According to r²SCAN+rVV10, the band of the Si-O stretch of OH bonded to Si (mixed with the motion of the slab's own bonds; bend of OH bonded to Si; the higher in wavenumber of 2 such; 6 modes per cell) at the reacting site after the step Zr-O-H* + HfCl4 → Zr-O-HfCl3* + HCl (earlier: ZrCl4 binds at O-H and loses Cl as HCl, then H2O replaces the grafted group's Cl with OH, releasing HCl (three times)) on α-cristobalite SiO2(101) with 4.9 single silanols per nm² (1.6 nm² cell) (remark: the product may have lower forms) has a mean length of the stretching bonds of 1.619 Å, a Cartesian force constant between the bond's two atoms (along the bond) of 28.2 eV/Å² and a share of the named motion in the band of 57 %. According to r²SCAN, an O vacancy with added Cl near the interface of SiO2 on Si0.75Ge0.25(001) strained to Si (0.3 Å into the Si0.75Ge0.25 from interface 1) (remark: one site in one model; one charge is only metastable; the same calculation in HSE06 missed its lab check) has a transition level above valence band of Si0.75Ge0.25 (+1/0) of 0.61 eV. According to r²SCAN on HSE06 geometries, a nearest-neighbor N_i–Nb_Hf pair in monoclinic hafnia (charge -1, spin 1/2, about C1 symmetry, nucleus: Hf with 7 O at 2.02 to 2.28 Å, 3.28 Å from the atom with the most spin) (remark: this charge is never the stable one) has a net spin on the atom (in its Voronoi cell) of 0.000 electrons. At the r²SCAN level, cobalt interstitial in amorphous La2Hf2O7 (q = 0, cell-to-cell mean) (remark: a learned potential made the glass) shows a Bader charge of Co (at the transition state of migration) of 0.33 e, a net spin moment (at the transition state of migration) of 1 μB, a distance from Co to its nearest atom (at the transition state of migration) of 1.96 Å and a strain energy of the glass (at the transition state of migration) of 0.75 eV. According to DFT-LDA, single layer PbGeSe2 of SnS type (upper: Ge and Se, lower: Pb and Se) (polar input structure, geometry optimized) (remark: not checked against measurements) has a lattice constant along the armchair axis of 4.283 Å, a lattice constant along the zigzag axis of 4.082 Å, a thickness between its outer atomic planes of 2.74 Å, a polar displacement of the metals along the armchair axis of 0.263 Å, an in-plane 2D polarization of 238 pC/m and an electrostatic potential step (vacuum above minus below) of -0.915 V. At the DD-PBE0 on HSE06 geometries level, the point defect Hf_Mg in magnesium oxide (Fm-3m) (charge 0, spin 1, about C2h symmetry, nucleus: Hf with 6 O at 2.19 to 2.22 Å, part of the defect and with the most spin) (remark: hardly checked against measurements for such a metal; the orbital term is left out, and may be large; the isotropic part lacks core polarization) shows an isotropic ¹⁷⁷Hf hyperfine coupling a of -43.8 MHz and an axial ¹⁷⁷Hf hyperfine coupling b (A∥ = a + 2b) of 4.53 MHz. At the LAK on r²SCAN geometries level, the metal atom (of those within 4 Å) whose 1s level changes most at an O vacancy (charge +2) in amorphous InGaZnO_x (In/Ga/Zn molar ratio 1/3/6) (remark: such values missed their lab check, which had only other elements; a learned potential made the glass; most sites include a lasting rearrangement of the glass) shows a size of the quadrupole coupling C_Q of ¹¹⁵In (mean over 6 sites where that is In) of 242 MHz, a size of the quadrupole coupling C_Q of ¹¹⁵In (lowest of 6 sites where that is In) of 122 MHz, a size of the quadrupole coupling C_Q of ¹¹⁵In (highest of 6 sites where that is In) of 308 MHz and a scatter (1σ) of the size of the quadrupole coupling C_Q of ¹¹⁵In (over 6 sites where that is In) of 64 MHz. According to LAK on r²SCAN geometries, a Zn atom (bonded to 4 O; 3.04 Å from the defect) at an O vacancy holding two H (charge 0; as two H on metals; the missing O was bonded to 2 In and 2 Zn; nearest metals Zn at 1.9 Å, In at 2.4 Å, Zn at 2.6 Å, In at 2.8 Å and Zn at 3.0 Å) in amorphous In-Zn oxide (In:Zn = 1:2) (remark: such values missed their lab check; a learned potential made the glass) has a quadrupole coupling C_Q of ⁶⁷Zn of -19.2 MHz.